crystal	symmetry	case	method	remark	result
HfZrO4	P-1	Al on Zr's site, an ordered alloy, in the growth that favours it most, with chemical potentials relative to the elements of -6.62 eV for Al and -9.04 eV for Zr	r²SCAN with HSE06 band edges + a polaron self-interaction correction	not checked against measurements	formation energy E_f of the defect with charge 0 for a Fermi level at the top of the valence band 2.67 eV
h-BN	-	manganese interstitial defect, optimal growth conditions for doping, Mn at -0.1 eV on a chemical-potential scale where the pure element is 0	r²SCAN+rVV10 with HSE06 band edges	a lower state may be missing; an unsure finite-size correction; not checked against measurements	formation energy E_f of the defect with charge +2 for a Fermi level at the top of the valence band -1.09 eV
monoclinic O2Zr	-	substitutional iron impurity at the zirconium site, best-case growth conditions for incorporation, μ_Fe = -2.59 eV and μ_Zr = -9.04 eV with the elemental standard states as zero	r²SCAN with HSE06 band edges	not converged with the cell's size; not checked against measurements	formation energy E_f of the defect with charge -3 for a Fermi level at the top of the valence band 12.41 eV
ordered InAs0.25P0.75	P-43m	carbon interstitial defect, ordered alloy, at the chemical-potential limit that minimizes the defect formation energy, μ_C = 0 eV referenced to the element	r²SCAN+rVV10 with HSE06 band edges	a lower state may be missing; the defect may not keep this charge in a larger cell; not checked against measurements	formation energy E_f of the defect with charge +3 for a Fermi level at the top of the valence band 4.04 eV
ordered Ge0.25Si0.75	P-4m2	nickel interstitial defect, ordered alloy, at the chemical-potential limit that minimizes the defect formation energy, μ_Ni = -1.05 eV referenced to the element	r²SCAN with HSE06 band edges	a lower state may be missing; not checked against measurements	formation energy E_f of the defect with charge 0 for a Fermi level at the top of the valence band 1.93 eV; E_form (EF at midgap) 1.93 eV
bixbyite In2O3	Ia-3	interstitial C, in the growth that favours it most, with chemical potentials relative to the elements of 0 eV for C	r²SCAN with HSE06 band edges	a lower state may be missing; an unsure finite-size correction; not checked against measurements	formation energy E_f of the defect with charge +4 for a Fermi level at the top of the valence band -5.63 eV; E_form (EF at midgap) -0.42 eV
2H-Se2W	-	fluorine interstitial defect, optimal growth conditions for doping, F at -3.09 eV on a chemical-potential scale where the pure element is 0	r²SCAN+rVV10 with HSE06 band edges + a hydrogenic model with r²SCAN's band mass	a lower state may be missing; not checked against measurements	formation energy E_f of the defect with charge 0 for a Fermi level at the top of the valence band 2.32 eV
copper oxide (Cu2O)	Pn-3m	substitutional platinum impurity at the copper site, each chemical potential set to the energy per atom of the pure element	HSE06	not converged with the cell's size; a hybrid suits this metal reservoir poorly; not checked against measurements	formation energy E_f of the defect with charge +1 for a Fermi level at the top of the valence band 0.90 eV
alpha-quartz GeO2	-	substitutional indium impurity at the germanium site, best-case growth conditions for incorporation, μ_In = -3.2 eV and μ_Ge = -3.08 eV with the elemental standard states as zero	r²SCAN with HSE06 band edges	not converged with the cell's size; not checked against measurements	formation energy E_f of the defect with charge +1 for a Fermi level at the top of the valence band 2.53 eV; formation energy E_f of the defect with charge -1 for a Fermi level at the top of the valence band 5.41 eV; E_form (EF at midgap) 2.67 eV
α-Ga2O3	R-3c	nitrogen interstitial defect, optimal growth conditions for doping, N at -1.03 eV on a chemical-potential scale where the pure element is 0	r²SCAN with HSE06 band edges	a lower state may be missing; not checked against measurements	formation energy E_f of the defect with charge +2 for a Fermi level at the top of the valence band 2.45 eV; formation energy E_f of the defect with charge +1 for a Fermi level at the top of the valence band 4.51 eV; formation energy E_f of the defect with charge 0 for a Fermi level at the top of the valence band 6.87 eV; formation energy E_f of the defect with charge -1 for a Fermi level at the top of the valence band 10.17 eV; formation energy E_f of the defect with charge -2 for a Fermi level at the top of the valence band 15.74 eV; formation energy E_f of the defect with charge -3 for a Fermi level at the top of the valence band 19.63 eV
B-Ta2O5	C2/c	interstitial Ar, with the pure elements as reservoirs	HSE06	a lower state may be missing; the guest may have taken a host atom's site; not checked against measurements	formation energy E_f of the defect with charge +3 for a Fermi level at the top of the valence band 0.03 eV
zinc-blende Ge0.5Si0.5	-	substitutional lithium impurity at the germanium site, best-case growth conditions for incorporation, μ_Li = -0.6 eV and μ_Ge = 0 eV with the elemental standard states as zero	r²SCAN with HSE06 band edges	not checked against measurements	formation energy E_f of the defect with charge 0 for a Fermi level at the top of the valence band 4.00 eV; formation energy E_f of the defect with charge -2 for a Fermi level at the top of the valence band 4.96 eV; formation energy E_f of the defect with charge -3 for a Fermi level at the top of the valence band 6.11 eV
CuAu-ordered GaAlAs2	P-4m2	H on As's site, an ordered alloy, in the growth that favours it most, with chemical potentials relative to the elements of -0.71 eV for H and -0.9 eV for As	r²SCAN with HSE06 band edges	not checked against measurements	formation energy E_f of the defect with charge +2 for a Fermi level at the top of the valence band 1.88 eV; formation energy E_f of the defect with charge +1 for a Fermi level at the top of the valence band 2.67 eV; formation energy E_f of the defect with charge 0 for a Fermi level at the top of the valence band 3.22 eV; formation energy E_f of the defect with charge -1 for a Fermi level at the top of the valence band 4.57 eV; formation energy E_f of the defect with charge -2 for a Fermi level at the top of the valence band 5.86 eV; E_form (EF at midgap) 3.22 eV
zinc-blende InSb	F-43m	substitutional hydrogen impurity at the antimony site, best-case growth conditions for incorporation, μ_H = -0.71 eV and μ_Sb = -0.41 eV with the elemental standard states as zero	r²SCAN+rVV10 with HSE06 band edges	an unsure finite-size correction; a lower state may be missing; not checked against measurements	formation energy E_f of the defect with charge +2 for a Fermi level at the top of the valence band 2.53 eV; E_form (EF at midgap) 2.89 eV
3C-CSi	F-43m	substitutional silver impurity at the silicon site, best-case growth conditions for incorporation, μ_Ag = 0 eV and μ_Si = -0.59 eV with the elemental standard states as zero	r²SCAN with HSE06 band edges	not converged with the cell's size; an unsure finite-size correction; not checked against measurements	formation energy E_f of the defect with charge -3 for a Fermi level at the top of the valence band 13.01 eV
B4C	Cm	H on C's site, on the 2a site with 4 B neighbours at a mean 1.56 Å, in the growth that favours it most, with chemical potentials relative to the elements of -0.71 eV for H and -0.55 eV for C	r²SCAN with HSE06 band edges	not checked against measurements	formation energy E_f of the defect with charge +1 for a Fermi level at the top of the valence band 2.37 eV; formation energy E_f of the defect with charge 0 for a Fermi level at the top of the valence band 2.81 eV; formation energy E_f of the defect with charge -1 for a Fermi level at the top of the valence band 3.91 eV; E_form (EF at midgap) 2.01 eV
cubic O3Y2	-	gold interstitial defect, optimal growth conditions for doping, Au at 0 eV on a chemical-potential scale where the pure element is 0	r²SCAN with HSE06 band edges	a lower state may be missing; the defect may not keep this charge in a larger cell; an unsure finite-size correction; not checked against measurements	formation energy E_f of the defect with charge +5 for a Fermi level at the top of the valence band -0.96 eV
wurtzite CdS	P63mc	substitutional tantalum impurity at the cadmium site, best-case growth conditions for incorporation, μ_Ta = -0.75 eV and μ_Cd = 0 eV with the elemental standard states as zero	r²SCAN+rVV10 with HSE06 band edges	not checked against measurements	formation energy E_f of the defect with charge +2 for a Fermi level at the top of the valence band -0.82 eV; formation energy E_f of the defect with charge +1 for a Fermi level at the top of the valence band 0.64 eV; E_form (EF at midgap) 1.40 eV
alpha-AlF3	-	substitutional yttrium impurity at the aluminum site, best-case growth conditions for incorporation, μ_Y = -2.47 eV and μ_Al = 0 eV with the elemental standard states as zero	r²SCAN with HSE06 band edges	not converged with the cell's size; not checked against measurements	formation energy E_f of the defect with charge 0 for a Fermi level at the top of the valence band 1.57 eV; E_form (EF at midgap) 1.57 eV
zincite (OZn)	-	substitutional cobalt impurity at the zinc site, best-case growth conditions for incorporation, μ_Co = 0 eV and μ_Zn = -0.85 eV with the elemental standard states as zero	r²SCAN with HSE06 band edges	not checked against measurements	formation energy E_f of the defect with charge +1 for a Fermi level at the top of the valence band -1.25 eV; formation energy E_f of the defect with charge 0 for a Fermi level at the top of the valence band 0.19 eV; E_form (EF at midgap) 0.03 eV
Al7BN8	Cm	substitutional antimony impurity at the boron site, chemically ordered alloy, growth conditions giving the lowest formation energy, Δμ(Sb) = 0 eV, Δμ(B) = -1.72 eV with respect to elemental Sb and B	r²SCAN with HSE06 band edges	the host itself is unstable; the chemical potentials are unsure; not converged with the cell's size; not checked against measurements	formation energy E_f of the defect with charge +2 for a Fermi level at the top of the valence band -3.34 eV; formation energy E_f of the defect with charge +1 for a Fermi level at the top of the valence band -0.65 eV; formation energy E_f of the defect with charge 0 for a Fermi level at the top of the valence band 2.09 eV; formation energy E_f of the defect with charge -1 for a Fermi level at the top of the valence band 6.40 eV; formation energy E_f of the defect with charge -2 for a Fermi level at the top of the valence band 10.43 eV; E_form (EF at midgap) 1.75 eV
sinoite (N2OSi2)	-	substitutional phosphorus impurity at the nitrogen site, best-case growth conditions for incorporation, μ_P = -0.11 eV and μ_N = -2.11 eV with the elemental standard states as zero	r²SCAN with HSE06 band edges	not converged with the cell's size; an unsure finite-size correction; not checked against measurements	formation energy E_f of the defect with charge +2 for a Fermi level at the top of the valence band 1.42 eV
C	Fd-3m	substitutional erbium atom, Δμ_Er = 0 eV, Δμ_C = 0 eV, relative to the elemental phases	r²SCAN with HSE06 band edges	not converged with the cell's size; the guest's 4f shell is frozen; not checked against measurements	formation energy E_f of the defect with charge +1 for a Fermi level at the top of the valence band 14.78 eV; formation energy E_f of the defect with charge 0 for a Fermi level at the top of the valence band 15.97 eV; formation energy E_f of the defect with charge -1 for a Fermi level at the top of the valence band 18.45 eV; E_form (EF at midgap) 15.80 eV
α-N4Si3	-	substitutional sulfur impurity at the nitrogen site, Wyckoff 6c, CN = 3 (Si), d_avg = 1.73 Å, growth conditions minimizing the formation energy, with μ_S − μ_S(element) = -1.14 eV and μ_N − μ_N(element) = -2.23 eV	r²SCAN with HSE06 band edges	not converged with the cell's size; not checked against measurements	formation energy E_f of the defect with charge +1 for a Fermi level at the top of the valence band 0.00 eV; formation energy E_f of the defect with charge -1 for a Fermi level at the top of the valence band 8.60 eV; formation energy E_f of the defect with charge -2 for a Fermi level at the top of the valence band 13.81 eV; E_form (EF at midgap) 3.06 eV
cubic InP	F-43m	substitutional chlorine impurity at the phosphorus site, best-case growth conditions for incorporation, μ_Cl = -2.02 eV and μ_P = -0.71 eV with the elemental standard states as zero	r²SCAN+rVV10 with HSE06 band edges	not checked against measurements	formation energy E_f of the defect with charge +2 for a Fermi level at the top of the valence band -0.48 eV; formation energy E_f of the defect with charge 0 for a Fermi level at the top of the valence band 2.00 eV; E_form (EF at midgap) 0.94 eV
wurtzite AlN	P63mc	interstitial C, with the pure elements as reservoirs	HSE06	a lower state may be missing; not checked against measurements	formation energy E_f of the defect with charge -1 for a Fermi level at the top of the valence band 10.55 eV; formation energy E_f of the defect with charge -2 for a Fermi level at the top of the valence band 14.82 eV
2H-MoTe2	P63/mmc	Si on Te's site, in the growth that favours it most, with chemical potentials relative to the elements of -0.59 eV for Si and -0.3 eV for Te	r²SCAN+rVV10 with HSE06 band edges	not checked against measurements	formation energy E_f of the defect with charge 0 for a Fermi level at the top of the valence band 1.92 eV; E_form (EF at midgap) 1.92 eV
tetragonal perovskite BaO3Ti	-	silicon interstitial defect, optimal growth conditions for doping, Si at -0.39 eV on a chemical-potential scale where the pure element is 0	r²SCAN with HSE06 band edges + a hydrogenic model with r²SCAN's band mass	the perfect host is probably unstable at 0 K; a lower state may be missing; not checked against measurements	formation energy E_f of the defect with charge +3 for a Fermi level at the top of the valence band -4.41 eV; formation energy E_f of the defect with charge +2 for a Fermi level at the top of the valence band -1.11 eV; formation energy E_f of the defect with charge +1 for a Fermi level at the top of the valence band 2.19 eV; formation energy E_f of the defect with charge 0 for a Fermi level at the top of the valence band 5.50 eV
cassiterite (O2Sn)	-	substitutional tantalum impurity at the tin site, best-case growth conditions for incorporation, μ_Ta = -3.92 eV and μ_Sn = 0 eV with the elemental standard states as zero	r²SCAN with HSE06 band edges	not checked against measurements	formation energy E_f of the defect with charge +1 for a Fermi level at the top of the valence band -2.78 eV; E_form (EF at midgap) -1.36 eV
monoclinic HfO2	P21/c	interstitial W, in the growth that favours it most, with chemical potentials relative to the elements of 0 eV for W	r²SCAN with HSE06 band edges	a lower state may be missing; not checked against measurements	formation energy E_f of the defect with charge +2 for a Fermi level at the top of the valence band -0.42 eV; formation energy E_f of the defect with charge +1 for a Fermi level at the top of the valence band 3.32 eV; formation energy E_f of the defect with charge 0 for a Fermi level at the top of the valence band 7.63 eV
B3 AlSb	-	zinc interstitial defect, optimal growth conditions for doping, Zn at 0 eV on a chemical-potential scale where the pure element is 0	r²SCAN+rVV10 with HSE06 band edges	a lower state may be missing; not checked against measurements	formation energy E_f of the defect with charge +2 for a Fermi level at the top of the valence band 0.85 eV; formation energy E_f of the defect with charge +1 for a Fermi level at the top of the valence band 1.05 eV; formation energy E_f of the defect with charge 0 for a Fermi level at the top of the valence band 1.66 eV; E_form (EF at midgap) 1.66 eV
yttrium aluminum nitride (YAl3N4)	Cm	substitutional silicon impurity at the nitrogen site, ordered alloy, 2a site coordinated by 4 Al at an average distance of 2.02 Å, under the growth conditions most favorable for this defect, Δμ_Si = -0.2 eV and Δμ_N = -2.3 eV relative to the elemental phases	r²SCAN with HSE06 band edges	a lower state may be missing; the host itself is unstable; the chemical potentials are unsure; not checked against measurements	formation energy E_f of the defect with charge +2 for a Fermi level at the top of the valence band -1.36 eV; formation energy E_f of the defect with charge 0 for a Fermi level at the top of the valence band 2.14 eV; formation energy E_f of the defect with charge -1 for a Fermi level at the top of the valence band 4.26 eV